First-principles data

Q: What does HSE06 on r2SCAN geometries give for an H atom (neighbours Ga at 1.61 Å (which has 3 O), Zn at 1.76 Å (3 O); nearest O at 2.76 and 2.80 Å) at an O vacancy holding two H (charge 0; as two H on metals; the missing O was bonded to 1 Ga and 3 Zn; nearest metals Ga at 1.6 Å, Zn at 2.1 Å, Zn at 2.2 Å, Zn at 2.7 Å and Zn at 3.4 Å) in amorphous mixed oxide of indium, gallium and zinc in the atomic proportions 1:3:6 (remark: such values missed their lab check, which had only other elements; a learned potential made the glass)?
A: The quadrupole coupling C_Q of ²H is 0.077 MHz and the field-gradient asymmetry η is 0.30.

Q: What does LAK on r2SCAN geometries give for an H atom (neighbours In at 2.01 Å (which has 4 O), In at 2.06 Å (5 O); nearest O at 2.57 and 2.58 Å) at an O vacancy holding one H (charge -1; as H on metal; the missing O was bonded to 3 In; nearest metals In at 1.7 Å, In at 2.0 Å, In at 2.3 Å, In at 2.9 Å and Zn at 3.4 Å) in amorphous In-Zn-O with In:Zn = 5:1 (remark: such values missed their lab check, which had only other elements; a learned potential made the glass; the structure isn't a minimum in HSE06; it may ionize in a larger cell; metals trap two of the electrons, and in HSE06 such forms are almost never as stable as charge +1)?
A: The quadrupole coupling C_Q of ²H is 0.024 MHz and the field-gradient asymmetry η is 0.76.